Simulation summary

crystal; space group; functional; compression modulus [GPa]
magnesium mercury selenide MgHg₂Se₃; Immm, no. 71; PET-OMAD-S (machine-learned potential); 64